First-principles data

Compound	Case	Method	Remark	Silicon–silicon distance in the transition structure (bond being broken) [angstrom]	ν‡ (magnitude of the imaginary frequency, fixed slab) [cm-1]	net Bader charge of the adsorbate at the transition state [e]	ΔE_ZPE‡ for the forward reaction [eV]
reaction Si3H8* → SiH3SiH2* + SiH3* on Ni-terminated δ-Ni2Si(100) (axes b < a < c) precovered with 13.4 Si per nm²	1.05 nm² cell	rev-vdW-DF2	the surface itself rearranges	2.63	88	-0.08	-0.07